Compound, Symmetry, Theory, Number of electrons in occupied 3d states per Cu atom, Centroid of the occupied Cu 3d PDOS (E_VBM = 0) [eV], Number of electrons in occupied 3p states per Al atom, Number of electrons in occupied 3p states per S atom, Centroid of the occupied S 3p PDOS (E_VBM = 0) [eV]
chalcopyrite copper aluminum sulfide, "I-42d, tetragonal", r²SCAN, 9.8, -1.54, 1.6, 4.8, -4.24